Calculated properties

[r2SCAN meta-GGA] RhSi (#62), Mg_{i} migration, lattice parameters b < a < c (remark: not checked against measurements): activation energy for migration in the [010] direction = 0.68 eV, in-plane migration barrier, (100) plane = 0.95 eV, 3D migration barrier = 1.57 eV, solution energy at the highest saddle point, relative to bulk Mg = 3.49 eV, energy of the true interstitial relative to the lowest-energy configuration, in which it occupies a host site = 0.06 eV, interstitial migration energy E_m along a path that never takes a substitutional site = 0.90 eV
[HSE06 hybrid DFT] theta-Al2O3, Fe_{i} migration, path: the lowest for long-range travel along one line, charge +3 (remark: not checked against measurements): migration barrier = 0.54 eV
[GGA-PBEsol] diffusion of the pair of substitutional Ta and a vacancy on Al sites along the Σ5 (210)[001] symmetric tilt grain boundary in L12 Al3Sc (remark: not checked against measurements): energy barrier to migration along [001] = 0.85 eV, energy barrier to migration along [1-20] = 1.33 eV, migration barrier along the easiest direction, referenced to bulk = -0.65 eV, migration barrier in the easiest direction minus the bulk's, plus the segregation energy = -1.89 eV
[RPBE] diffusion of the interstitial F along the coincidence interface of RuAl(110) with Ti-terminated TiN(111), periodic interface cell with 13:21 surface cells, 11.3° between the lattices, TiN strain 1.7% × -1.2% (remark: the same calculation in r2SCAN missed its lab check; an idealized interface): energy barrier to migration along [001] = 1.49 eV, energy barrier to migration along [1-10] = 1.75 eV, migration barrier along the easiest direction, referenced to bulk = 1.40 eV, migration barrier in the easiest direction minus the bulk's, plus the segregation energy = -1.55 eV
[r2SCAN meta-GGA] diffusion of the pair of substitutional P and a vacancy on Si sites along the (211) twin boundary in C11b WSi2 (remark: not checked against measurements): energy barrier to migration along [1-20] = 1.36 eV, energy barrier to migration along [21-5] = 1.43 eV, migration barrier along the easiest direction, referenced to bulk = 0.39 eV
[optB86b-vdW on r²SCAN geometries] TiAlN2 (#141), Ta_{i} migration, alloy with ordered site occupancies (remark: not checked against measurements; a lower path may be missing): 3D migration barrier = 3.60 eV, solution energy at the highest saddle point, relative to bulk Ta = 11.92 eV
[RPBE] diffusion of the pair of substitutional S and a vacancy on Ti sites in bulk C54 TiSi2 (remark: not checked against measurements; the defect's lowest form includes an antisite, and might come apart; a path might leave an antisite behind): migration energy = 2.61 eV
[optB86b-vdW on r²SCAN geometries] OsAl (Pm-3m), In migration by the vacancy mechanism, on Os's site, paired with a vacancy of Os (remark: not checked against measurements; an upper bound; activation energies built on it missed their lab check): 3D migration barrier = 2.95 eV, highest saddle-point energy for solute jumps, relative to the most stable solute–vacancy pair = 2.04 eV